r²SCAN on HSE06 geometries gives the complex formed by a zirconium-for-aluminum substitution and an aluminum monovacancy in AlN (aluminum nitride) (charge -1, spin 1/2, about C1 symmetry, nucleus: Al with 4 N at 1.88 to 1.90 Å, 4.6 Å from the atom with the most spin) (remark: the isotropic part lacks core polarization) an isotropic component of the aluminum-27 hyperfine interaction of 6.19 MHz and a ²⁷Al dipolar hyperfine coupling b (A∥ = a_iso + 2b) of 1.20 MHz.
PBEsol on HSE06 geometries gives a technetium-for-aluminum substitution in corundum (aluminum oxide) (charge 0, spin 1, about C1 symmetry, nucleus: Al with 6 O at 1.85 to 1.98 Å, 3.51 Å from the atom with the most spin) (remark: the isotropic part lacks core polarization) an isotropic component of the aluminum-27 hyperfine interaction of 7.41 MHz and a ²⁷Al dipolar hyperfine coupling b (A∥ = a_iso + 2b) of 0.81 MHz.